First-principles data

Within r²SCAN+D3(BJ), AlTaSe2S2 [#2] is found to have a density of states within about 0.4 eV of the Fermi level of 0.135 states/eV per atom.
PdNi2AuIn6 [#6] was studied in LDA (remark: doubtful: it includes the strain energy of another functional's geometry), where its formation energy equals -0.26 eV per atom.